Calculated properties

According to SCAN, RbRhSe2 (R3m, #160) has a volume of 24 Å³ per atom.
At the r²SCAN+D4 level, CsKAuCl (R3m, #160) shows a volume of 39 Å³ per atom.